| compound | system | theory | remark | wall energy [mJ/m²] |
|---|---|---|---|---|
| 180° domain wall on (010) in polar orthorhombic (Pca21) Hf₀.₉₆₄La₀.₀₁₈Ta₀.₀₁₈O₂ | with the tetragonal pattern reversed and the polar layers in register, which is locally Pbca, one random arrangement of 168 sites | r2SCAN on r2SCAN+rVV10 geometries | not checked against measurements | -19 |
| the 180° domain wall on (21-30) in wurtzite CuBr | an IDB* with a kink every 2½ cells, whose step moves those kinks, at -3% biaxial strain across the polar axis | PBEsol | not checked against measurements; the cell's two walls may interact; sensitive to the k-mesh; the functionals may have ended in unlike forms of the wall; a lower form on the path isn't counted | -216.6 |